First-principles data

crystal, space group, case, functional, remark, result
Sn2 Sr5, -, "(001)-oriented film, about 8 Å thick", WC, -, electron work function 2.92 eV
L12 TaRh₃, -, "tin on the tantalum site, 1 in 8", DFT (r2SCAN), -, ΔE_sub 1.28 eV
Sc4AsTe2Se2, C2/m, -, WC, doubtful: it includes the strain energy of another functional's geometry, mixing energy relative to Sc₄AsSe₄ and Sc₄AsTe₄ in the I4/m structure 20.97 meV/atom
(110) Au2 Ga1 Zr1 surface, "Fm-3m, no. 225", 7.0 Å film, GAM, -, γ_surf 1.12 J/m^2